| Compound | Symmetry | lab value | Method | Remark | Formation enthalpy [eV/atom] |
|---|---|---|---|---|---|
| CoGa2Al6 | Immm | - | MACE-MPA-0 (machine-learned potential) | - | -0.16 |
| Ag6Cu | R-3 | - | PET-OMAD-S (machine-learned potential) | - | 0.05 |
| MgZn5Se6 | P-62m | - | GGA-PBEsol | - | -0.59 |
| ZrPd2Cu | Pmmn | - | HSE06 hybrid DFT | doubtful: it includes the strain energy of another functional's geometry | -0.73 |
| NiBi | Cmcm | NiBi (hexagonal, P63/mmc): formation enthalpy = -7.7 kJ/mol, or -0.0399 eV/atom (298 K) | GGA-PBEsol | - | 0.02 |
| Ni10InSn5 | Immm | - | HSE06 hybrid DFT | - | -0.17 |
| ordered InTa0.5Nb0.5O4 | P2 | - | r2SCAN meta-GGA | - | -2.61 |
| Ca4ZrPd5 | P4/mmm | - | GGA-PBEsol | - | -0.64 |
| YNbSe4 | I41/a | - | PET-OMAD-S (machine-learned potential) | - | -1.00 |
| Ta2V3Sn | P63/mmc | - | vdW-DF-cx | - | -0.08 |
| YTiNbIr2 | I-4m2 | - | r2SCAN meta-GGA | - | -0.81 |
| HfNi2Si2 | I4/mmm | - | r2SCAN meta-GGA | - | -0.78 |
| Cd4MgS3TeSe | Cm | - | r2SCAN meta-GGA | - | -0.85 |
| Ti4ZnGa11 | P4mm | - | SevenNet-l3i5 (machine-learned potential) | - | -0.37 |
| Ir4CuAl5 | P4/mmm | - | GGA-PBEsol | - | -0.79 |
| Ca2PtAs2 | C2/m | - | PET-OMat-S (machine-learned potential) | - | -1.00 |
| Hf3ZrSe4H8 | R3m | - | RPA@r2SCAN | - | -0.82 |
| ordered Nb2Te2.5S0.5 | Cm | - | GGA-PBEsol | - | -0.56 |
| Ca4NiO6 | R-3c | - | r2SCAN+rVV10 | - | -2.70 |
| La2Ag2O5 | C2/m | - | GGA-PBEsol | - | -1.97 |
| FeCo6NiPd | Cm | - | r2SCAN meta-GGA | - | 0.00 |
| Hf4CN | Cmmm | - | r2SCAN meta-GGA | - | -1.10 |
| Co3Zn | P-6m2 | - | PET-OMat-S (machine-learned potential) | - | 0.02 |
| Cs2TlSb | P21/m | - | DFT-LDA | doubtful: it includes the strain energy of another functional's geometry | -0.35 |